First-principles data

At the r2SCAN level, a Be_In-Be_In pair in indium monophosphide shows a relative energy of the most stable configuration found at 5.91 Å separation (q = -2, closest pair set to zero) of -0.18 eV.

At the r2SCAN level, a Mg_Si-Ga_Si pair in 4H-carborundum shows a relative energy of the most stable configuration found at 4.36 Å separation (q = -3, closest pair set to zero) of -0.44 eV.

According to r2SCAN, a V_Hf-F_O pair in hafnium zirconate [#7] (ordered alloy phase) (remark: F_O–v_Hf can rearrange into a lower defect) has a relative energy of the most stable configuration found at 3.55 Å separation (q = -3, closest pair set to zero) of 0.91 eV, a relative energy of the most stable configuration found at 3.74 Å separation (q = -3, closest pair set to zero) of 0.93 eV, a relative energy of the most stable configuration found at 4.45 Å separation (q = -3, closest pair set to zero) of 0.83 eV, a relative energy of the most stable configuration found at 4.74 Å separation (q = -3, closest pair set to zero) of 0.91 eV, a relative energy of the most stable configuration found at 4.77 Å separation (q = -3, closest pair set to zero) of 0.98 eV and a relative energy of the most stable configuration found at 4.81 Å separation (q = -3, closest pair set to zero) of 0.73 eV.

At the r2SCAN level, Ge on Zr's site next to Sr on Zr's site in monoclinic ZrO2 [P21/c] shows a relative energy of the most stable configuration found at 4.56 Å separation (q = -2, closest pair set to zero) of 0.67 eV.

According to r2SCAN, a Sn_Hf-La_Hf pair in monoclinic hafnium(IV) oxide has a relative energy of the most stable configuration found at 4.54 Å separation (q = -1, closest pair set to zero) of 0.18 eV.

At the r2SCAN level, a V_Al-F_O pair in rhombohedral lanthanum aluminium oxide shows a relative energy of the most stable configuration found at 4.14 Å separation (q = -2, closest pair set to zero) of 0.74 eV, a relative energy of the most stable configuration found at 4.34 Å separation (q = -2, closest pair set to zero) of 0.77 eV and a relative energy of the most stable configuration found at 4.35 Å separation (q = -2, closest pair set to zero) of 0.76 eV.

According to r2SCAN, a Li_Ga-In_Ga pair in gallium mononitride has a relative energy of the most stable configuration found at 4.5 Å separation (q = -2, closest pair set to zero) of -0.05 eV.

According to r2SCAN, a Bi_Si-Al_Si pair in elemental silicon has a relative energy of the most stable configuration found at 3.85 Å separation (q = 0, closest pair set to zero) of 0.34 eV, a relative energy of the most stable configuration found at 4.52 Å separation (q = 0, closest pair set to zero) of 0.34 eV and a relative energy of the most stable configuration found at 5.45 Å separation (q = 0, closest pair set to zero) of 0.41 eV.

At the r2SCAN level, F on S's site next to Nb on Mo's site in 2H-MoS2 [P63/mmc] shows a relative energy of the most stable configuration found at 3.98 Å separation (q = 0, closest pair set to zero) of 0.38 eV, a relative energy of the most stable configuration found at 4.61 Å separation (q = 0, closest pair set to zero) of 0.64 eV and a relative energy of the most stable configuration found at 5.08 Å separation (q = 0, closest pair set to zero) of 0.37 eV.

According to r2SCAN, a V_O-Sc_Mg pair in magnesium monoxide has a relative energy of the most stable configuration found at 3.64 Å separation (q = +3, closest pair set to zero) of -0.56 eV and a relative energy of the most stable configuration found at 4.7 Å separation (q = +3, closest pair set to zero) of -0.64 eV.

According to r2SCAN, a Sn_Ga-Ge_Ga pair in β-gallium sesquioxide [#12] has a relative energy of the most stable configuration found at 4.47 Å separation (q = +2, closest pair set to zero) of -0.11 eV.

According to r2SCAN, a Ga_Si-C_Si pair in zinc-blende SiGe (ordered alloy phase) (remark: C_Si–Ga_Si(-1) can rearrange into a lower defect) has a relative energy of the most stable configuration found at 5.55 Å separation (q = -1, closest pair set to zero) of 0.04 eV.